r²SCAN with a full core hole gives an O atom (neighbours Ga at 1.89 Å (which has 4 O), Ga at 2.00 Å (3 O), In at 2.16 Å (5 O); 2.86 Å from the defect) at an O vacancy (charge 0; the missing O was bonded to 1 Ga and 2 Zn; nearest metals Ga at 1.4 Å, Zn at 1.6 Å, Zn at 2.4 Å, Zn at 3.2 Å and In at 3.5 Å) in amorphous InGaZnO4 with a low mass density of 5.24 g cm⁻³ (remark: such values missed their lab check; a learned potential made the glass) a change in oxygen K-edge X-ray absorption onset energy from that of the same atom without the defect of -0.71 eV and a shift of the intensity-weighted mean energy of the O K-edge absorption vs. the same atom with the defect absent of -0.09 eV.